DFT results

Q: What does ωB97M-V//ωB97X-D3(BJ) give for the gas-phase dissociative electron attachment e⁻ + CaI2 → CaI⁻ + I (remark: not checked against measurements)?
A: The thermochemical threshold energy at 0 K is 2.30 eV.

Task: estimate the r2SCAN-D4//ωB97X-D3(BJ) result for the dipolar dissociation (DD) channel e⁻ + YH2(NH2) → H⁻ + [YH(NH2)]⁺ + e⁻ (gas phase) (remark: not checked against measurements).
Answer: thermochemical threshold energy at 0 K 8.02 eV

Task: estimate the r2SCAN-D4//ωB97X-D3(BJ) result for the gas-phase dissociative electron attachment e⁻ + 1-C6H12 → CH2CHCH2CH2CH2 + CH3⁻ (parent molecule: 1-hexene) (remark: not checked against measurements).
Answer: thermochemical threshold energy at 0 K 3.52 eV

Task: estimate the ωB97M-V//ωB97X-D3(BJ) result for the gas-phase dissociative ionization e⁻ + i-Si4H10 → SiH(SiH3)2 + SiH3⁺ + 2 e⁻ (remark: not checked against measurements).
Answer: thermochemical threshold energy at 0 K 11.16 eV

Q: What does ωB97M-V//ωB97X-D3(BJ) give for the gas-phase dissociative electron attachment e⁻ + AlCl2(SH) → AlCl2 + SH⁻ (remark: not checked against measurements)?
A: The thermochemical threshold energy at 0 K is 1.78 eV.

Q: What does B2GP-PLYP-D3(BJ)//ωB97X-D3(BJ) give for the gas-phase dissociative electron attachment e⁻ + YI2(OH) → YI2 + OH⁻ (remark: not checked against measurements)?
A: The thermochemical threshold energy at 0 K is 3.75 eV.

Task: estimate the CCSD(T)//ωB97X-D3(BJ) result for the gas-phase electron–RuH2F2 collision process yielding the RuHF2⁺ fragment ion, a neutral H atom and 2 free electrons (remark: not checked against measurements).
Answer: thermochemical threshold energy at 0 K 13.06 eV

Task: estimate the PBE0-D3(BJ)//ωB97X-D3(BJ) result for the gas-phase dissociative electron attachment e⁻ + AlMe2(OEt) → AlMe2⁻ + OEt (remark: not checked against measurements; a structure keeps a stray imaginary mode).
Answer: thermochemical threshold energy at 0 K 3.91 eV

Q: What does ωB97M-V//ωB97X-D3(BJ) give for the gas-phase ion-pair formation e⁻ + SiF2(SMe) → SiF(SMe)⁺ + F⁻ + e⁻ (remark: not checked against measurements)?
A: The thermochemical threshold energy at 0 K is 10.18 eV.

Task: estimate the ωB97M-V//ωB97X-D3(BJ) result for the gas-phase dissociative ionization e⁻ + InMe3(CO) → InMe3 + CO⁺ + 2 e⁻ (remark: not checked against measurements).
Answer: thermochemical threshold energy at 0 K 14.38 eV

Task: estimate the PBE0-D3(BJ)//ωB97X-D3(BJ) result for the gas-phase electron–PO2I collision process yielding the PO2⁺ fragment ion, a neutral I atom and 2 free electrons (remark: not checked against measurements).
Answer: thermochemical threshold energy at 0 K 13.17 eV

Task: estimate the CCSD(T)//ωB97X-D3(BJ) result for the gas-phase DEA channel IrH(PF3) + e⁻ → IrH + PF3⁻ (remark: not checked against measurements; includes a large, rough spin-orbit shift).
Answer: thermochemical threshold energy at 0 K 2.89 eV

Task: estimate the PBE0-D3(BJ)//ωB97X-D3(BJ) result for the gas-phase electron–Ta(O)H2 collision process yielding the Ta(O)H⁺ fragment ion, a neutral H atom and 2 free electrons (remark: not checked against measurements; a ground state's spin is unsure).
Answer: thermochemical threshold energy at 0 K 10.96 eV

Q: What does ωB97M-V//ωB97X-D3(BJ) give for dissociative ionization of gaseous CBrI into CI + Br⁺ + 2 e⁻ by electron impact?
A: The thermochemical threshold energy at 0 K is 14.39 eV.

Q: What does B2GP-PLYP-D3(BJ)//ωB97X-D3(BJ) give for dissociative ionization of gaseous CoFCl into CoF + Cl⁺ + 2 e⁻ by electron impact (remark: not checked against measurements; a ground state's spin is unsure)?
A: The thermochemical threshold energy at 0 K is 17.35 eV.

Q: What does ωB97M-V//ωB97X-D3(BJ) give for the gas-phase ion-pair formation e⁻ + TaCl(OH) → TaCl⁺ + OH⁻ + e⁻ (remark: not checked against measurements; a ground state's spin is unsure)?
A: The thermochemical threshold energy at 0 K is 11.32 eV.